First-principles data

Crystal	Symmetry	Method	Density of states within about 0.4 eV of the Fermi level [states/eV per atom]
hafnium gallium nitride (Hf$_{4}$GaN$_{3}$)	P6$_{3}$/mmc, no. 194	rVV10	0.230